Calculated properties

- half-Heusler RhSbTi (110) surface in #216, 8.6 Å thick film: r2SCAN surface energy γ 1.67 J/m²
- Ga4Rh5Ta in #123: r2SCAN N(E) within ~0.4 eV of E_F 0.347 states/eV per atom
- CoSi63 in #146: r2SCAN cell parameter a 18.77 Å, lattice constant c 11.41 Å
- AlMoNi2 (110) surface in #123, 5.7 Å thick film: LDA calculated E_g 0.00 eV
- Li2MgSSiTe3 in #8: PBEsol mean high-frequency relative permittivity 6.242, n_avg (long-wavelength limit, mean over directions) 2.498
- CaPd2Sn in #59: PET-MAD-S 1.6 (machine-learned potential) Hill-averaged shear modulus G_H 18.69 GPa, VRH Young's modulus 49.32 GPa, Voigt-Reuss-Hill Poisson ratio ν_VRH 0.320, polycrystalline longitudinal sound velocity 3.130 km s⁻¹, aggregate shear-wave velocity V_S 1.612 km s⁻¹, θ_D from the mean sound velocity 193.4 K
- GeSe2 in #43, scandium atom occupying a germanium lattice site (ScGe) (site 1 of 2), substitution level 1/12: r2SCAN+rVV10 (remark: doubtful: it includes the strain energy of another functional's geometry) energy of substitution -2.80 eV
- CaHg, (110) film, about 10 Å thick: r2SCAN N(E) within ~0.2 eV of E_F 0.702 states/eV per atom
- MgY2 in #123, calcium atom occupying an yttrium lattice site (CaY) (13-fold site), substitution level 1/16: optPBE-vdW N(E) within ~0.4 eV of E_F 1.284 states/eV per atom
- BaSrAl4O8 in Imm2: HSE06 calculated widest band gap in the vicinity of the Fermi level 6.141 eV, calculated HOMO-LUMO gap 6.141 eV
- L10 IrV: BEEF-vdW N(E) within ~0.4 eV of E_F 1.105 states/eV per atom
- Ni2SnSb, (010) film, about 10 Å thick (on the ordered crystal's own axes), with In for the outermost Sn: HSE06 N(E) within ~0.2 eV of E_F 0.352 states/eV per atom